Calculated properties

With PBE, we obtain for ordered Cd0.75Zn0.25Se0.5Te0.5 (P3m1) (uniaxially strained by -4.5% along [0001]) a calculated minimum direct band gap of 0.273 eV. With WC, we obtain for LiYTe2 (R3m) a me* of 2.44 m_0. Calculations on Ni3Sn2Bi2 (C2/m) (under biaxial strain of +1.5% in the (001) plane) with PBEsol yield a calculated bandgap energy of 0.00 eV. With rVV10, we obtain for a 2D sheet of SnPtS2Se2 (remark: doubtful) an electron affinity χ of 5.14 eV. Calculations on KMn7O12 (Im-3) with r2SCAN yield a largest single-site spin moment (m_max) of 3.840 μB. With LDA, we obtain for ZrTi3O8 (Cm) (+0.8% biaxial strain in the (100) plane) a V/N of 12.3 Å^3/atom. Calculations on a 2D sheet of ScSbTe3 with PBE (remark: doubtful) yield an ionisation energy of 4.58 eV. Measurements on HfS2 (P-3m1) find a band gap of 1.9 eV. Calculations on HfS2 (hafnium disulphide) (P63mc) with HSE06@PBE yield a calculated bandgap energy of 1.87 eV. With rigid-ion Morse (force field), we obtain for BaCaTi2O6 (P4/mmm) (+4.5% biaxial strain in the (110) plane) a V/N of 12.9 Å^3/atom. With PBEsol, we obtain for PbSi3C4 (Amm2) (ordered, space group Amm2) a calculated bandgap energy of 0.57 eV. Calculations on CrMoCSi (R3m) with LAK (remark: doubtful: it includes the strain energy of another functional's geometry) yield a formation energy from the elements of 0.15 eV atom⁻¹. Calculations on GeZnSSe (Amm2) with LDA yield a lowest optical phonon frequency at Γ (imaginary shown as negative) of -90.76 cm^-1.